Computed values

With r2SCAN+rVV10, we obtain for the (310) surface of KBa4O5 in I4/m a work function φ of 3.56 eV.